First-principles data

formula, space group, system, functional, cleavage stress σ at an opening of 2.2 Å (unrelaxed) [GPa]
TiN, Fm-3m, "cleavage along a (100) plane doped with Zr at Ti sites, 2.79 Zr per nm² or 1 per 4 primitive cells of the plane, neutral cell, cut between atomic planes 2.12 Å apart, with Ti and N outermost on both sides", r²SCAN, 2.35